Computed values

According to HSE06, an Y dopant on a Hf site next to an In dopant on a Hf site in monoclinic hafnium oxide (remark: the host may rearrange around In_Hf–Y_Hf(0); shallow levels aren't counted) has a highest stable charge of 0 e.
According to HSE06, a Si-on-C antisite defect next to an Al dopant on a Si site in 4H-silicon carbide (P63mc, #186) (remark: Al_Si–Si_C(+5) may not be converged; shallow levels aren't counted) has a highest stable charge of 5 e.